DFT results

1. a-SiO2 with 4.1 F/nm², reaction SiMe3(NMe2) → SiMe3* + NMe2* (opening one of the surface's Si-O bonds; SiMe3(NMe2) = (dimethylamino)trimethylsilane), 1.45 nm² supercell: r²SCAN+rVV10 (remark: an unconfirmed saddle; one patch of a glass that a learned potential made; the slab has a lower form) net Bader charge of the reacting O atom at the TS -1.69 e, net Bader charge of the reacting N atom at the TS -1.48 e